Crystal; Symmetry; System; Functional; Remark; Result
CoNi7Al8; Pmmm; -1% biaxial strain in the (001) plane; EAM (force field); -; "energy relative to the unstrained cell 1.106 meV/atom; mean in-plane stress, positive in tension -1.568 GPa"
VTiTaC3; I4mm; +1.6% (001) biaxial strain; PET-OMat-S (machine-learned potential); -; "energy relative to the unstrained cell 10.10 meV/atom; mean in-plane stress, positive in tension 9.529 GPa"
KLaTiO4; P4/nmm; +0.8% (001) biaxial strain; PBEsol; -; "energy relative to the unstrained cell 0.841 meV/atom; mean in-plane stress, positive in tension 1.338 GPa"
cubic perovskite SrTiO3; -; +2.25% strain along [111], no Poisson relaxation; rigid-ion Morse (force field); -; "energy relative to the unstrained cell 6.179 meV/atom; uniaxial stress, positive in tension 7.152 GPa"
BaSrTi2O6; Amm2; -1% uniaxial strain along [100]; rigid-ion Morse (force field); doubtful; "energy relative to the unstrained cell 0.556 meV/atom; uniaxial stress, positive in tension -1.498 GPa"
CsTiICl2; P4/mmm; uniaxially strained by -2.25% along [100]; PET-OMat-S (machine-learned potential); -; "energy relative to the unstrained cell 1.208 meV/atom; uniaxial stress, positive in tension -0.620 GPa"
Cd2Zn3Se4Te; Imm2; -1.5% (001) biaxial strain; Stillinger-Weber (force field); -; "energy relative to the unstrained cell 3.730 meV/atom; mean in-plane stress, positive in tension -1.568 GPa"
Nb3MoS8; Pmm2; +2% uniaxial strain along [001], other dimensions held; vdW-DF-C09; -; "energy relative to the unstrained cell 4.320 meV/atom; uniaxial stress, positive in tension 3.764 GPa"
Ti2Te3; P-31c; uniaxially strained by +1.6% along [0001]; PET-OMat-S (machine-learned potential); -; "energy relative to the unstrained cell 0.898 meV/atom; uniaxial stress, positive in tension 0.726 GPa"
CoCu3; Pmmm; +1% (001) biaxial strain; SevenNet-l3i5 (machine-learned potential); -; "energy relative to the unstrained cell 2.255 meV/atom; mean in-plane stress, positive in tension 3.098 GPa"
Cd2VAsO7; C2/m; [100]–[010] shear strain: +3.6%; PET-OMat-S (machine-learned potential); -; "energy relative to the unstrained cell 2.038 meV/atom; shear stress 1.246 GPa"
GaAl2BP4; Pm; -2% (001) biaxial strain; PBE; -; "energy relative to the unstrained cell 7.666 meV/atom; mean in-plane stress, positive in tension -3.372 GPa"